Computed values

[r²SCAN+rVV10] CsPbClF2 [P4/mbm]: energy of formation = -2.39 eV/atom
[DFT-r2SCAN] potassium manganese trichloride [P4/mbm]: energy of formation = -1.90 eV/atom; vs measured: KMnCl3 (phase not stated): formation enthalpy = -223.4 kcal/mol (298 K, solution calorimetry)
[DFT-r2SCAN] Ba3ThZr2O9 [P321]: energy of formation = -3.57 eV/atom
[r²SCAN+rVV10] Sr2(OH)3F [P21]: energy of formation = -2.36 eV/atom
[DFT-r2SCAN] NbRe2 [I4/mmm]: energy of formation = -0.08 eV/atom
[DFT-r2SCAN] Li2TeF6 [P31m]: energy of formation = -2.62 eV/atom
[DFT-r2SCAN] GdAg6Ge2 [I4/mmm]: energy of formation = -0.19 eV/atom
[DFT-r2SCAN] SrNiRh [Imma]: energy of formation = -0.14 eV/atom
[r²SCAN+U] Fe3VO6 [C2/m]: energy of formation = -1.84 eV/atom
[DFT-r2SCAN] Li2MgGa [F-43m]: energy of formation = -0.25 eV/atom
[r²SCAN+rVV10] KAsSe2 [Cc]: energy of formation = -0.71 eV/atom
[DFT-r2SCAN] FrCsSe2 [I-4m2]: energy of formation = -0.96 eV/atom